Crystal & Method & Remark & log10 k$_{HPL}$ at 100 °C (k in cm³/molecule/s) & log10 k$_{HPL}$ at 200 °C (k in cm³/molecule/s) & log10 k$_{HPL}$ at 300 °C (k in cm³/molecule/s) & log10 k$_{HPL}$ at 400 °C (k in cm³/molecule/s) \\
\hline
reaction of WBr₃F₂ with HF to form WBr₂F₃ and HBr in the gas phase & transition-state theory with Eckart tunneling on PW6B95-D3(BJ)//ωB97X-D3(BJ) & the same calculation in ωB97M-V missed its lab check on rates; overstated, as the saddle lies below the reactants; strong spin-orbit coupling is left out & -12.2 & -12.4 & -12.5 & -12.6 \\
gas-phase reaction WO$_2$ClI + HI → WO$_2$I$_2$ + HCl & transition-state theory with Eckart tunneling on r2SCAN-D4//ωB97X-D3(BJ) & the same calculation in ωB97M-V missed its lab check on rates & -21.1 & -19.6 & -18.5 & -17.8 \\
gas-phase reaction Pt(CH$_2$CHCH$_2$)$_2$ + HI → Pt(CH$_2$CHCH$_2$)I + CH$_3$CHCH$_2$ & transition-state theory with Eckart tunneling on CCSD(T)//ωB97X-D3(BJ) & the same calculation in ωB97M-V missed its lab check on rates; its basis overbinds saddles with such heavy atoms, so the barrier is probably too low & -16.4 & -15.7 & -15.2 & -14.9 \\
the gas-phase protolysis In(CH3)2(OH) + H2O → In(CH3)(OH)2 + CH4 & transition-state theory with Eckart tunneling on CCSD(T)//ωB97X-D3(BJ) & the same calculation in ωB97M-V missed its lab check on rates; its basis overbinds saddles with such heavy atoms, so the barrier is probably too low & -21.6 & -20.0 & -18.9 & -18.0 \\
gas-phase protolysis MoHCp(CO)3 + HCl → MoHCl(CO)3 + CpH & transition-state theory with Eckart tunneling on PBE0-D3(BJ)//ωB97X-D3(BJ) & the same calculation in ωB97M-V missed its lab check on rates & -32.3 & -28.2 & -25.5 & -23.6 \\
the gas-phase protolysis Al(CH3CH(CH3)O)(CH3)2 + CH3OH → Al(CH3CH(CH3)O)(CH3O)(CH3) + CH4 & transition-state theory with Eckart tunneling on ωB97M-V//ωB97X-D3(BJ) & this method missed its lab check on rates; overstated, as the saddle lies below the reactants & -13.8 & -14.1 & -14.3 & -14.4 \\
reaction SiCl$_2$(CH$_3$)(N(CH$_3$)$_2$) + HCl → SiCl$_3$N(CH$_3$)$_2$ + CH$_4$ in the gas phase & transition-state theory with Eckart tunneling on CCSD(T)//ωB97X-D3(BJ) & the same calculation in ωB97M-V missed its lab check on rates & -42.5 & -36.5 & -32.5 & -29.7 \\
gas-phase reaction SnH$_3$Cl + H$_2$ → SnH$_4$ + HCl & transition-state theory with Eckart tunneling on CCSD(T)//ωB97X-D3(BJ) & the same calculation in ωB97M-V missed its lab check on rates; its basis overbinds saddles with such heavy atoms, so the barrier is probably too low & -38.9 & -33.1 & -29.3 & -26.6 \\